Calculated properties

With r2SCAN, we obtain for a dilute Ho impurity in HfTi₂N₄ (No. 63) a solution energy of Ho of -3.16 eV, a solution energy of Ho referenced to its chemical potential at saturation of 1.29 eV and a change in supercell volume due to one Ho atom of 4.4 Å3.